Calculated properties

Crystal, Space group, System, Functional, Remark, Enthalpy of formation [eV atom⁻¹]
NbVB4, Pmmm, 1 + 1 superlattice, HSE06, doubtful: it includes the strain energy of another functional's geometry, -0.77
Ba9Te2Se, C2/m, -, r2SCAN, -, -0.99